Calculated properties

Within PBE+D3(BJ), a substitutional I impurity at the Se site (ISe) (next to 3 Ga) in trigonal GaTlSSe (space group P3m1, no. 156) (on 1 of 8 sublattice sites) is found to have a unit cell dimension a of 3.912 Å, a c lattice constant of 15.95 Å, an average distance from the dopant site to its 3 nearest neighbors of 2.814 Å and a change in average atomic volume of 1.912 %. The (001) face of maslovite (BiPtTe) (13.5 Å thick layer) was studied in optB88-vdW, where its electronic DOS in a window of about ±0.2 eV centered on the Fermi energy equals 0.408 states/eV per atom. Within r2SCAN meta-GGA, a substitutional C impurity at the B site (CB) in tetragonal Ni$_2$B (space group I4/mcm, no. 140) (on 1 of 8 sublattice sites) is found to have a substitution energy of 2.25 eV. Pt (space group Fm-3m) was studied in DFT (PBE), where its unit cell dimension a equals 3.970 Å, its theoretical density equals 20.71 g/cm3, its mean nearest-neighbour (NN) spacing equals 2.807 Å and its Pt–neighbour distance averaged over the 12 closest atoms equals 2.807 Å. When Pt (Fm-3m) is measured, a = 3.92 Å (cubic) and the density is 21.4 g/cm³ (fcc, 293 K). cubic Ru$_2$TaSc (space group Fm-3m, no. 225) was studied in DFT (PBE) (remark: doubtful: it includes the strain energy of another functional's geometry), where its formation enthalpy equals -0.59 eV atom⁻¹. Within rSCAN, the (001) surface of C49 TiSi2 (space group Cmcm) (7.1 Å film) is found to have a workfunction of 4.56 eV. As measured, TiSi2 (Fddd) has a work function of 3.95 eV. The (11-20) surface of Al2PAs (space group R3m) (7.9 Å film) was studied in HSE06@PBE, where its calculated bandgap energy equals 2.00 eV. Within r2SCAN meta-GGA, orthorhombic Ga$_2$Al$_2$As$_3$Sb (space group Pmm2, no. 25) is found to have a CBM effective mass of 0.15 m0. A 2D sheet of monoclinic NiCdCl$_4$ (space group C2/m, no. 12) (1L) was studied in rVV10, where its net magnetization equals 0.33 μB/atom. Within revPBE+D3(BJ), a 2D sheet of rhombohedral Ga$_2$SeS (space group R3m, no. 160) (layer count 3) (remark: doubtful) is found to have an ionization potential of 5.87 eV. hexagonal NbTaC$_2$ (space group P-6m2, no. 187) was studied in DFT-LDA (remark: doubtful), where its electronic DOS in a window of about ±0.4 eV centered on the Fermi energy equals 0.395 states/eV per atom. Within WC, monoclinic SnZnAsP (space group Cc, no. 9) (remark: doubtful: it includes the strain energy of another functional's geometry) is found to have a formation enthalpy of -0.17 eV atom⁻¹. Within DFT (PBEsol), a substitutional As impurity at the Te site (AsTe) in wurtzite MgTe (on 1 of 18 sublattice sites) (remark: doubtful) is found to have a net spin magnetization integrated over the cell of 0.259 Bohr magnetons and a maximum local spin moment of 0.058 Bohr magnetons. Within DFT (PBE), triclinic In$_2$PO$_5$ (space group P-1, no. 2) is found to have a calculated maximum bandgap in the neighbourhood of the Fermi energy of 2.018 eV and a calculated electronic gap between occupied and empty levels of 2.018 eV. A substitutional Au impurity at the Pt site (AuPt) in A15 PtNb$_3$ (on 1 of 8 sublattice sites) was studied in DFT (PBEsol), where its unit cell dimension a equals 5.133 Å, its average distance from the dopant site to its 12 nearest neighbors equals 2.890 Å and its change in average atomic volume equals 0.366 %. Neutral antisite Nb on the W sublattice (NbW) in cubic WNb$_3$C$_4$ (space group Pm-3m, no. 221) (32 atoms/cell) was studied in DFT (PBEsol), where its electronic DOS in a window of about ±0.4 eV centered on the Fermi energy equals 0.381 states/eV per atom.